* InAl2PBi2 (space group P3m1): r2SCAN density of states within about 0.2 eV of the Fermi level 0.076 states/eV per atom
* WPt (space group Pmma): r2SCAN density of states within about 0.4 eV of the Fermi level 0.551 states/eV per atom, highest zone-centre vibration of the computed cell 188.4 cm⁻¹
* intermetallic NiAu (space group P4/nmm), at 4 GPa: rMS-RPBEl density of states within about 0.2 eV of the Fermi level 0.694 states/eV per atom, mean Fermi velocity 3.495 10⁵ m/s, spin polarisation near the Fermi level -56.77 %, largest spin moment on one atom 0.638 μB
* Ta2Zr2GeSi (space group P4mm): PBEsol lowest optical phonon at the zone centre (negative if imaginary) 58.28 cm⁻¹
* tantalum carbide (TaC) (space group Cmcm): HSE06 theoretical band gap 0.00 eV
* Rb3AuC4N4 (space group R3c): r2SCAN volume 22.2 Å³/atom
* BaSrBiF (space group P4/nmm): LDA (remark: doubtful: it includes the strain energy of another functional's geometry) energy of formation -2.02 eV/atom
* intermetallic Ir2CuAl6 (space group P-3m1): TM density of states within about 0.2 eV of the Fermi level 0.427 states/eV per atom
* half-Heusler NbRuSb: LDA theoretical smallest direct gap 1.379 eV
* NaAgGa2S2Te2 (space group C2): MACE-MPA-0+D3(BJ) (machine-learned potential) shear modulus (Hill average) 15.40 GPa, Young's modulus (Hill average) 40.37 GPa, Poisson's ratio (Hill average) 0.310, longitudinal speed of sound in a polycrystal 3.408 km/s, transverse speed of sound in a polycrystal 1.787 km/s, elastic Debye temperature 202.5 K
* intermetallic ZrTi (space group P-6m2), 3/3 SL: r2SCAN resistivity times mean free path, ρλ (along c) 33.46 10⁻¹⁶ Ω m²
* iron aluminum germanide (Fe4Al3Ge) (space group P4/mmm): PET-OMat-S (machine-learned potential) volume 11.9 Å³/atom
* cadmium mercury zinc sulfide (Cd2HgZnS4) (space group Pmm2): PBEsol bulk modulus 64 GPa
* Co3NiF4Br4 (space group Cm): rVV10 highest zone-centre vibration of the computed cell 357.3 cm⁻¹, largest spin moment on one atom 2.517 μB, energy of mixing from CoFBr and NiFBr in the P21/m structure 4.573 meV/atom
* chromium oxide (Cr2O3) (space group R-3c): r2SCAN (remark: not the ground state) largest spin moment on one atom 2.615 μB; vs experiment: ordered moment = 2.8 μB (for Cr, 4.2 K)
* Cd2OS (space group P3m1), at 2 GPa: r2SCAN+D3(BJ)+SOC volume 19.7 Å³/atom
* niobium gold boride (NbAuB) (space group P-62m): PBEsol (remark: without LO-TO splitting) top optical phonon 477 cm-1
* RaSrSTe (space group R3m), +1% [0001] uniaxial strain: B3LYP theoretical band gap 2.98 eV
* lanthanum niobium sulfide (LaNbS4) (space group P2/c): TASK mean electron mass 1.19 m_e
* Cd2Mg3STe4 (space group R3m): PBEsol theoretical smallest direct gap 0.743 eV
* MgMn2O8 (space group P-3m1): ωB97X theoretical band gap 7.73 eV
* intermetallic Y2ZnIn (space group P4/mmm), +2.4% [001] uniaxial strain: PBEsol density of states within about 0.2 eV of the Fermi level 0.759 states/eV per atom, mean Fermi velocity 3.116 10⁵ m/s, energy relative to the unstrained cell 1.851 meV/atom, uniaxial stress, positive in tension 1.100 GPa
* In2Ga4P3Bi3 (space group P3m1): PET-OMat-S (machine-learned potential) energy of formation -0.04 eV/atom
* AgZn2AlTe4 (space group I-42m): PBEsol mean electron mass 0.09 m_e